We ran r2SCAN with a full core hole on an O atom (of a hydroxyl; neighbours Zn at 1.94 Å (which has 4 O), In at 2.15 Å (5 O), In at 2.30 Å (5 O); H at 1.016 Å; 1.02 Å from the defect) at interstitial H (charge +1; as a hydroxyl; nearest metals In at 2.5 Å, Ga at 2.5 Å, Zn at 2.5 Å, In at 2.5 Å and In at 3.0 Å) in am-InGaZnO4 (1 eV line broadening, absolute energy scale set by the measured peak of ZnO) (remark: not checked against measurements; a learned potential made the glass) and found that its O K-edge XANES peak height (absolute cross section, peak 1 of 2) is 1.06 Mb and its O K-edge absorption cross section at the 2nd of 2 peaks is 1.17 Mb.